With r2SCAN+U and HSE06, we obtain for V₂Sr₃O₆ (P-1, #2) a band center of the strongest IR absorption of 307 cm⁻¹, an IR intensity of the most intense mode of 1411 km/mol, a ΣI_IR of 8025 km/mol and a highest LO frequency of the IR-active modes of 623 cm⁻¹.
Calculations on Au₂LaSi₂ (I4/mmm, #139) with DFT-r2SCAN yield a La RMS displacement per axis at 0 K of 0.035 Å, an Au RMS displacement per axis at 0 K of 0.037 Å and a Si RMS displacement per axis at 0 K of 0.051 Å.
Calculations on Ba2La2ZnW2O12 (R-3) (at 300 K) with DFT-r2SCAN yield an ω at 50% κ_ph accumulation (100 nm grains) of 53 cm⁻¹ and an ω at 90% κ_ph accumulation (100 nm grains) of 277 cm⁻¹.
With r2SCAN+U+rVV10, we obtain for CoO₂ (C2/m, #12) an ω_max of 715 cm⁻¹, a highest zone-centre LO frequency of 715 cm⁻¹, an average phonon wavenumber of 455 cm⁻¹, a θ_D (from mean phonon frequency) of 874 K, a maximum phonon gap width Δω_max of 0 cm⁻¹ and an E_ZPE of 84.7 meV atom⁻¹.
Calculations on Sr2ScGaSe5 (Cmc21) (at 600 K) with r2SCAN+rVV10 yield an ω at 50% κ_ph accumulation (100 nm grains) of 50 cm⁻¹ and an ω at 90% κ_ph accumulation (100 nm grains) of 133 cm⁻¹.
Calculations on holes in Ag3O (P-31m) with r2SCAN + spin-orbit coupling (remark: The undoped crystal's own electrons and holes change the coefficient by 10 μV/K or more up to 10²¹ per cm³ at 300 K, up to 10²¹ at 600 K and up to 10²¹ at 900 K, and the second set's often at heavier doping and lower temperature too. Those values, of which some even have their sign reversed, hang on the overlap, and on giving electrons and holes the same relaxation time. r2SCAN can close a real gap. HSE06 gives these bands no gap) yield a Seebeck coefficient at 600 K and a carrier concentration of 1e+18 cm⁻³ of -13 μV/K, a Seebeck coefficient at 600 K and a carrier concentration of 1e+19 cm⁻³ of -13 μV/K, a Seebeck coefficient at 600 K and a carrier concentration of 1e+20 cm⁻³ of -11 μV/K and a Seebeck coefficient at 600 K and a carrier concentration of 1e+21 cm⁻³ of 6 μV/K.
Calculations on marcasite-type OsTe₂ with DFT-r2SCAN yield an effective LO phonon energy ħω_LO of 26 meV.
With DFT-r2SCAN, we obtain for Li2ZnGeO4 (Pc) (remark: signs depend on the cell's orientation) an electronic contribution to the electro-optic coefficient r11 of -0.50 pm/V, an electronic contribution to the electro-optic coefficient r31 of 0.22 pm/V, an electronic contribution to the electro-optic coefficient r53 of 0.21 pm/V, an electronic contribution to the electro-optic coefficient r21 of 0.01 pm/V, an electronic contribution to the electro-optic coefficient r62 of 0.01 pm/V and an electronic contribution to the electro-optic coefficient r13 of -0.14 pm/V.
Calculations on LaOBr (P4/nmm, #129) (evaluated at temperature T = 600 K) with DFT-r2SCAN yield a median speed of heat-carrying phonons along the lowest-κ direction of 1.1 km/s and a median lifetime of the phonons responsible for heat conduction along the hardest heat-flow direction of 3.9 ps.
Calculations on p-type transport in SeS (C2, #5) with HSE06 + spin-orbit coupling yield a Seebeck coefficient at room temperature and a carrier concentration of 1e+18 cm⁻³ of 592 μV/K, a Seebeck coefficient at room temperature and a carrier concentration of 1e+19 cm⁻³ of 395 μV/K, a Seebeck coefficient at room temperature and a carrier concentration of 1e+20 cm⁻³ of 207 μV/K and a Seebeck coefficient at room temperature and a carrier concentration of 1e+21 cm⁻³ of 70 μV/K.
Calculations on Sn3F8 (P21/c) with DFT-HSE06 yield an electronic dielectric constant of 2.85, an optical refractive index of 1.69, a birefringence magnitude of 0.064, a reflectivity below the band gap of 0.066 and an α_el of 15.0 Å³ per formula unit.
With DFT-r2SCAN, we obtain for LiHC₂O₂ (P-1, #2) an electronic dielectric constant of 2.65, an ionic dielectric constant of 1.75, an optical refractive index of 1.63, a birefringence magnitude of 0.292, a reflectivity below the band gap of 0.057 and an α_el of 4.96 Å³ per formula unit.